DFT results

amorphous oxide of In and Ga in the atomic ratio 1:5, O atom (bonded to 1 In and 2 Ga; 3.91 Å from the defect) at interstitial H (charge +1; as a hydroxyl; nearest metals Ga at 2.4 Å, Ga at 2.6 Å, Ga at 2.7 Å, In at 2.8 Å and In at 2.9 Å) by LAK on r2SCAN geometries (remark: such values missed their lab check; a learned potential made the glass) -> electric quadrupole coupling constant C_Q of the O-17 nucleus 3.64 MHz
pristine surface of amorphous Al2O3, surface Al atom (bonded to 3 O, and to F of the adsorbate; 0.2 Å below the adsorbate-free surface's top heavy atom) beside intact adsorbed WF6, adsorbed at an areal density of 0.90/nm² by r2SCAN ΔSCF on r2SCAN+rVV10 geometries (remark: its lab check passed, but had no case like this; one small patch, and a learned potential made the glass; partly dissociated, with a bond stretched by over 18%; its calibration, in a metal, may not carry over; at best metastable, as a reacted form is lower) -> BE(Al 2p3/2) relative to E_vac of the surface prior to adsorption (single-line experimental calibration) 80.44 eV
otherwise H-covered 4H-SiC(000-1), reaction PH3(g) → PH2* + H* (dissociative adsorption) at two neighbouring top atoms (bare C and bare C), A = 0.98 nm² per surface cell by HSE06-D3(BJ)//r2SCAN+rVV10 (remark: r2SCAN+rVV10 missed its lab check on barriers; a spin crossing wasn't calculated) -> barrier height referenced to the adsorbed state 0.02 eV, transition-state energy relative to the separated reactants -1.91 eV, reverse barrier 2.36 eV
a shorted capacitor of polar (Pca21) Hf0.5Zr0.5O2 (001) between Mo(110) electrodes, 8 cation planes thick, ordered alloy, bcc Mo strained to fit the film, abrupt single-domain model, polarization counted from cubic fluorite, with Ru in place of the metal of the electrode's first plane at its top interface by r2SCAN+rVV10 (remark: not checked against measurements; an electrode reconstructed; such voltages were far off in lab checks, mostly with the wrong sign) -> built-in potential Vbi (n-type Schottky barrier at the top electrode minus that at the bottom, at D = 0) 0.59 V
CCH2CC(O)O adsorbed on Ir(100) by r2SCAN+rVV10//rev-vdW-DF2 (remark: the same calculation in rev-vdW-DF2 missed its lab check) -> formation energy w.r.t. CH4(g) + H2O(g) + H2(g) 4.42 eV
the aqueous cleavage of the Si-O bond of Si(OH)F2-OSiH3 (a cluster model of SiO2) by HF, 4 further explicit waters, etchant at 1 mol/L, an alternative to the lowest path found, associative path by PBE0-D3(BJ)/SMD//B3LYP-D4 (remark: this method missed its lab check) -> activation free energy at 25 °C (largest rise from the reactants or any earlier minimum) 41.6 kJ/mol
NbSi2 (space group P6222), free-standing 0.78 nm thick (10-11) film, 20 atomic layers, both faces Si-terminated and cut 0.67 Å above the next Si layer, 300 K, current along [1-210] by RPBE on rescaled r2SCAN geometries (remark: not checked against measurements; partly reconstructed from the ideal cut) -> conductance per unit width in the ballistic limit 1.69 G₀/nm, ballistic conductance per unit cross-sectional area 0.166 ×10¹⁵ S/m², ballistic conductance per unit area normalised by its bulk value 0.470, electrical conductivity normalized to the bulk value for the same constant relaxation time 0.302
the reaction Ni(tmeda)Cl* + Al(C2H5)3Cl* → Ni(tmeda)(C2H5)Cl* + Al(C2H5)2Cl* on Al-terminated Ni2Al3(10-11), tmeda: tetramethylethylenediamine by rev-vdW-DF2 (remark: this method missed its lab check; the path may rise further; only an estimate, as no saddle converged) -> energy barrier measured from the isolated adsorbed reactants 1.09 eV
bimolecular gas-phase exchange NbH3F2 + SiH4 → NbH4F + SiH3F by transition-state theory with Eckart tunneling on PBE0-D3(BJ)//ωB97X-D3(BJ) (remark: not checked against measurements) -> log10 rate constant (cm3 molecule-1 s-1, 100 °C, high-P limit) -25.7, log10 rate constant (cm3 molecule-1 s-1, 200 °C, high-P limit) -23.1, log10 rate constant (cm3 molecule-1 s-1, 300 °C, high-P limit) -21.4, log10 rate constant (cm3 molecule-1 s-1, 400 °C, high-P limit) -20.2
bare W(110) slab, surface W atom (bonded to H and 10 W, and to Si of the adsorbate; 0.1 Å above the adsorbate-free surface's top heavy atom; one of 2 alike) beside the adsorbed product of the step SiH3(NiPr2) → SiH3* + NiPr2*, adsorbed at an areal density of 0.88/nm² by RPBE ΔSCF on r2SCAN+rVV10 geometries (remark: its lab check passed, but had no case like this; the product may have lower forms) -> W 4f7/2 binding energy (referenced to the Fermi level, calibrated to one measured line) 31.11 eV, W 4f7/2 chemical shift referenced to the substrate's own W 4f7/2 line -0.28 eV
fluorinated MgO(111), with 13.1 F per nm², reaction Mg* + F* + SiCl4(g) → MgCl* + SiFCl3(g) at a top Mg atom (originally bonded to 3 O and 3 F), surface area of 1.22 nm² per cell by rev-vdW-DF2//r2SCAN+rVV10 (remark: not checked against measurements) -> energy of reaction for ligand uptake 0.27 eV
A-type lanthanum oxide, Ge–Ge complex (GeLa–GeLa), charge -1, spin 1/2, about C1 symmetry, nucleus: Ge with 3 O at 1.93 to 1.97 Å, part of the defect, 4.18 Å from the atom with the most spin by DD-PBE0 on HSE06 geometries (remark: this charge is never the stable one) -> CQ(⁷³Ge) 66.2 MHz, ∫(ρ↑ − ρ↓) dV over the atom's Voronoi cell 0.000 electrons